hydrogen interstitial (H_i) in a-In-Ga-Zn-O with In:Ga:Zn = 2:2:1, total charge -1, hydroxyl with metal–O distances 2.00 Å (Zn), 2.01 Å (Ga), 2.31 Å (In), H lying 2.08 Å from the nearest other O by DFT (r2SCAN) (remark: a learned potential made the glass; this method's wavenumbers just missed their lab check) → O-H stretching mode frequency (harmonic) 3561 cm-1, length of the O–H bond 0.975 angstrom, Bader atomic charge of H 0.60 e
single Cu adatom at a B step (with a triangular microfacet) of fcc Co(111) by r2SCAN+rVV10 → relative energy of the lower-edge step site (terrace = 0) -0.515 eV
GaN (P63mc) with Sn on 1.39% of the Ga sites (6.1×10²⁰ cm⁻³), periodic array of neutral dopants, at the undoped r2SCAN lattice, no spin-orbit coupling by DFT (r2SCAN) (remark: the same calculation in HSE06 missed its lab check) → ε$_{F}$ − ε$_{v}$ 3.182 eV, upward shift of the absorption onset energy 0.976 eV, optical (conductivity) effective mass of electrons 0.390 m₀, bare plasma energy 1.47 eV
amorphous InGaZnO_x (In/Ga/Zn molar ratio 2/1/1), O atom (bonded to 2 In and 1 Zn; 2.97 Å from the defect) at interstitial H (charge -1; as a hydroxyl; nearest metals Zn at 2.4 Å, Zn at 2.5 Å, In at 2.6 Å, In at 2.8 Å and In at 3.0 Å) by LAK on r2SCAN geometries (remark: such values missed their lab check; a learned potential made the glass; metals trap two of the electrons, and in HSE06 such forms are almost never as stable as charge +1) → NQCC C_Q for ¹⁷O 4.54 MHz
O vacancy in the vicinity of the a-InGaZnO$_{4}$/a-SiO$_{2}$ interface, 2.2 Å from interface 1 in a-InGaZnO$_{4}$, coordinated by 1 Ga, 1 In and 1 Zn by hybrid DFT (HSE06) (remark: one site in one model) → net spin moment, q = +1 1 μ_B, minimum Ga-Zn distance across the vacancy (q = +1) 3.02 angstrom, maximum on-site spin moment from Hirshfeld partitioning, on Ga, charge state +1 0.40 μ_B
gas-phase reaction SiCl3(CH2CH2CH3) + Si(O)(OSiH3)3 → SiCl3(CHCH2CH3) + Si(OH)(OSiH3)3, second reactant: a molecular model of a non-bridging oxygen, which is an Si-O radical; surface modeled: silica by PW6B95-D3(BJ)//ωB97X-D3(BJ) (remark: not checked against measurements) → H(products) − H(reactants) at 298 K -96.0 kJ/mol
Cl-loss channel forming NbOCl⁻ in DEA to gaseous NbOCl$_{2}$ by CCSD(T)//ωB97X-D3(BJ) (remark: not checked against measurements; some of this molecule's thresholds have a large triples correction) → thermodynamic threshold energy at 0 K 3.19 eV
amorphous In-Ga-O with In:Ga = 2:1, In atom (bonded to 5 O; to 6 O without the defect; 2.43 Å from the defect) at an O vacancy (charge +2; the missing O was bonded to 1 In and 2 Ga; nearest metals Ga at 2.3 Å, Ga at 2.4 Å, In at 2.4 Å, Ga at 3.1 Å and Ga at 3.1 Å) by LAK on r2SCAN geometries (remark: such values missed their lab check, which had only other elements; a learned potential made the glass; the structure isn't a minimum in HSE06; includes a lasting rearrangement of the glass) → ¹¹⁵In nuclear quadrupole coupling constant (C_Q) 218 MHz
neutral Ti atom interacting with a neutral Ag atom in vacuum, lowest electronic state obtained, classical binary collision, repulsive part of the potential only, silver on titanium at rest, incident energy in the lab frame by scalar-relativistic r2SCAN (remark: not checked against measurements) → stopping cross section due to elastic nuclear collisions at 325 eV 557 eV Å², stopping cross section due to elastic nuclear collisions at 976 eV 1030 eV Å², stopping cross section due to elastic nuclear collisions at 3253 eV 1910 eV Å², stopping cross section due to elastic nuclear collisions at 9760 eV 2950 eV Å²
the reaction Al(CH3)* + H* → Al* + CH4* on Al-terminated Al3Ti(110) by harmonic transition-state theory on rev-vdW-DF2 (remark: this method missed its lab check on barriers; a lower path, on which other bonds change too, may exist) → base-10 logarithm of the per-site forward rate constant in s⁻¹ at 200 °C and unit coverages -6.5, base-10 logarithm of the per-site forward rate constant in s⁻¹ at 300 °C and unit coverages -3.1, base-10 logarithm of the per-site forward rate constant in s⁻¹ at 400 °C and unit coverages -0.8, log10 of the reverse rate constant in s⁻¹ at 300 °C, per site at unit coverages -3.7
CrB-type ZrAl [Cmcm], averaged over orientations, single crystal with fully diffuse surfaces by r2SCAN + spin-orbit coupling + a Boltzmann size-effect model (remark: not checked against measurements; its bulk resistivity comes from a calculation that missed its lab check) → ρ(295 K) of a square wire, w = h = 5 nm 72.4 μΩ cm, ρ(295 K) of a square wire, w = h = 10 nm 53.8 μΩ cm, ρ(295 K) of a square wire, w = h = 20 nm 44.7 μΩ cm, ρ(295 K) of a square wire, w = h = 50 nm 39.6 μΩ cm
tetragonal (P42/nmc) Hf0.5Zr0.5O2 with Ti on 6.25% of the cation sites, clamped to the polar phase's (111) plane at -1% biaxial strain, in its own lowest orientation, one quasi-random Hf15Zr15Ti2O64 cell by r2SCAN+rVV10 (remark: the tetragonal cell is distorted, and is tetragonal only on average) → average Bader charge of Ti 2.33 e, average Bader charge of Hf 2.73 e, average Bader charge of Zr 2.70 e, average Bader charge of O -1.34 e
gas-phase dissociation La(vinyl)Cl2⁻ → LaCl2⁻ + C2H3 by ωB97M-V//ωB97X-D3(BJ) (remark: not checked against measurements) → dissociation energy at 0 K 3.23 eV
wurtzite ZnO(10$\bar{1}$0) with 6.0 H/nm² adsorbed on the bare surface, 1.34 nm² slab cell by r2SCAN+rVV10 → average Bader charge, before surface modification, on surface O atoms that receive 1 added H -1.24 e, mean Bader charge of surface O bonded to 1 added H, after modification -1.26 e, average initial length of the O–Zn back bonds left unbroken by the modification, for surface O atoms that bond to 1 added H 1.885 angstrom, average backbond length to Zn after the modification for surface O bound to 1 of the added H (intact backbonds only) 2.042 angstrom
the gas-phase dissociative ionization e⁻ + C2F3I → CFI + CF2⁺ + 2 e⁻, parent molecule: trifluoroiodoethylene by r2SCAN-D4//ωB97X-D3(BJ) → thermodynamic threshold energy at 0 K 14.86 eV
the gas-phase reaction Zn(iPrCp)2 → Zn(iPrCp) + iPrCp by a collision-limit estimate on ωB97M-V//PBE0-D3(BJ) (remark: not checked against measurements) → log10 of the upper limit to the high-pressure-limit rate constant (s⁻¹) at 200 °C -6.2, log10 of the upper limit to the high-pressure-limit rate constant (s⁻¹) at 300 °C -1.3, log10 of the upper limit to the high-pressure-limit rate constant (s⁻¹) at 400 °C 2.1